Computed values

Pb0.636Mg0.364S [Fm-3m], random alloy by r²SCAN+rVV10 → ΔEf -1.0 eV atom⁻¹
orthorhombic CuAgS [Pnma], Co-for-Cu substitution (Co_Cu) by r²SCAN with HSE06 band edges → 300 K emission peak width (FWHM) for capture of a CBM electron by the +1 charge state 0.26 eV